Simulation summary

| Compound | System | Method | Remark | (0/2−) level's depth below the conduction band minimum [eV] |
|---|---|---|---|---|
| O interstitial in low-density amorphous InGaZnO4 (5.53 g/cm³) | peroxo site, q = 0 geometry: d(O–Ga) = 1.99 Å, d(O–Zn) = 2.10 and 2.43 Å, d(O′–Zn) = 1.98 and 2.01 Å | r²SCAN | a learned potential made the glass; not checked against measurements, and a related check on crystals missed; the RPA puts such levels lower in energy; one site in one model | 0.81 |